Calculated properties

r2SCAN+rVV10 predicts that amorphous Ge$_{19}$Te$_{81}$ (remark: a learned potential made the glass) has a mass density (ρ) of 5.497 g/cm³, a tensile modulus of 18.5 GPa, an average CN of 2.52, an average bond length of 2.728 angstrom and an energy of formation of 0.0871 eV per atom.
r2SCAN+rVV10 predicts that amorphous P$_2$O$_5$-doped SiO$_2$ (14.3 mol% P$_2$O$_5$) (remark: a learned potential made the glass) has a mass density (ρ) of 2.261 g/cm³, a tensile modulus of 57.1 GPa, an average cation coordination of 4.02, an average bond length of 1.605 angstrom and an energy of formation of -2.77 eV per atom.
r2SCAN+rVV10 predicts that amorphous Al$_2$O$_3$-SiO$_2$-Y$_2$O$_3$ (36.1 mol% SiO$_2$ and 13.9 mol% Y$_2$O$_3$, balance Al$_2$O$_3$) (remark: a learned potential made the glass) has a mass density (ρ) of 3.343 g/cm³, a tensile modulus of 113 GPa, an average cation coordination of 4.71, an average bond length of 1.892 angstrom and an energy of formation of -3.26 eV per atom.
r2SCAN+rVV10 gives amorphous Si$_{0.83}$Al$_{0.17}$O$_x$N$_y$ (N/(N+O) = 0.05) (remark: a learned potential made the glass) a mass density (ρ) of 2.421 g/cm³, a tensile modulus of 85.7 GPa, an average cation coordination of 4.01, an average bond length of 1.650 angstrom and an energy of formation of -2.86 eV per atom.
r2SCAN gives amorphous Fe82B13Nb5 (remark: a learned potential made the glass) a mass density (ρ) of 7.544 g/cm³, an average CN of 12.3, an average bond length of 2.533 angstrom and an energy of formation of 0.0752 eV per atom.
r2SCAN+rVV10 gives amorphous SiO$_x$N$_y$ (N/(N+O) = 0.26) (remark: a learned potential made the glass) a mass density (ρ) of 2.437 g/cm³, a tensile modulus of 108 GPa, an average cation coordination of 3.97, an average bond length of 1.662 angstrom and an energy of formation of -2.38 eV per atom.
r2SCAN gives La$_{13}$Ni$_{26}$Ta$_{61}$ glass (remark: a learned potential made the glass) a mass density (ρ) of 12.80 g/cm³, an average CN of 12.1, an average bond length of 2.963 angstrom and an energy of formation of 0.0628 eV per atom.
r2SCAN gives B$_{30}$Co$_{65}$Fe$_5$ glass (remark: a learned potential made the glass) a mass density (ρ) of 8.024 g/cm³, an average CN of 12.0, an average bond length of 2.353 angstrom and an energy of formation of -0.0186 eV per atom.
r2SCAN+rVV10 gives amorphous Ta43Ti29Hf23Zr5 oxide (remark: a learned potential made the glass) a mass density (ρ) of 7.020 g/cm³, a tensile modulus of 105 GPa, an average cation coordination of 5.81, an average bond length of 2.002 angstrom and an energy of formation of -3.28 eV per atom.
r2SCAN+rVV10 gives amorphous Bi68Ta14Ti11Nb7 oxide (remark: a learned potential made the glass) a mass density (ρ) of 8.005 g/cm³, a tensile modulus of 64.3 GPa, an average cation coordination of 5.51, an average bond length of 2.198 angstrom and an energy of formation of -2.03 eV per atom.
r2SCAN+rVV10 gives amorphous Hf$_{0.71}$Lu$_{0.29}$O$_x$N$_y$ (N/(N+O) = 0.5) (remark: a learned potential made the glass) a mass density (ρ) of 9.974 g/cm³, a tensile modulus of 139 GPa, an average cation coordination of 5.76, an average bond length of 2.175 angstrom and an energy of formation of -2.69 eV per atom.
r2SCAN+rVV10 gives amorphous Si20Ge5Te45Se30 (remark: a learned potential made the glass) a mass density (ρ) of 4.356 g/cm³, a tensile modulus of 15.2 GPa, an average CN of 2.52, an average bond length of 2.484 angstrom and an energy of formation of -0.129 eV per atom.
r2SCAN+rVV10 gives amorphous ZnO-WO$_3$-In$_2$O$_3$-SiO$_2$ (21.2 mol% WO$_3$, 9.5 mol% SiO$_2$ and 5.8 mol% In$_2$O$_3$, balance ZnO) (remark: a learned potential made the glass) a mass density (ρ) of 5.769 g/cm³, a tensile modulus of 74.1 GPa, an average cation coordination of 4.63, an average bond length of 1.952 angstrom and an energy of formation of -1.96 eV per atom.
r2SCAN+rVV10 gives amorphous As$_{25}$Se$_{60}$Te$_{15}$ (remark: a learned potential made the glass) a mass density (ρ) of 4.666 g/cm³, a tensile modulus of 15.3 GPa, an average CN of 2.27, an average bond length of 2.472 angstrom and an energy of formation of 0.0220 eV per atom.
r2SCAN+rVV10 predicts that amorphous SiO$_2$-B$_2$O$_3$-P$_2$O$_5$ (27.3 mol% B$_2$O$_3$ and 6 mol% P$_2$O$_5$, balance SiO$_2$) (remark: a learned potential made the glass) has a mass density (ρ) of 2.119 g/cm³, a tensile modulus of 43.8 GPa, an average cation coordination of 3.61, an average bond length of 1.524 angstrom and an energy of formation of -2.73 eV per atom.
r2SCAN+rVV10 predicts that amorphous ZnO-GeO$_2$-Ga$_2$O$_3$-Al$_2$O$_3$ (33 mol% GeO$_2$, 6.6 mol% Ga$_2$O$_3$ and 3.3 mol% Al$_2$O$_3$, balance ZnO) (remark: a learned potential made the glass) has a mass density (ρ) of 4.953 g/cm³, a tensile modulus of 87.4 GPa, an average cation coordination of 4.40, an average bond length of 1.906 angstrom and an energy of formation of -1.80 eV per atom.